First-principles data

Crystal & System & Functional & Remark & Classical capture barrier from the configuration-coordinate curves (electron capture at charge 0) [eV] \\
\hline
monoclinic HfO₂ & nearest-neighbor Hᵢ–Mg_Hf pair, overall spin moment 1 μB when the defect charge is 0, 0 μB when it is -1 & HISS & one charge is never the lowest (negative U); such barriers missed their lab check, and real ones can be far lower & 2.13 \\